| compound | system | method | remark | result |
|---|---|---|---|---|
| one H2O molecule on free-standing monolayer h-BN with a 16-atom hole (four rings, fused as in pyrene) whose 10 rim atoms each carry one H | the relaxed defect's two sides differ, and one is called the upper | rev-vdW-DF2 on r²SCAN+rVV10 geometries | r2SCAN+rVV10 missed its lab check on the few such cases measured | adsorption energy (in its physisorption well on the upper side, negative if bound) -0.330 eV |
| InAs(001)-β2(2×4), clean | reaction As2(g) → As2* (adsorption of a growth species), cell cross-section 2.96 nm² parallel to the surface | RPBE//r²SCAN+rVV10 | not checked against measurements | adsorption energy (negative if bound) -0.54 eV |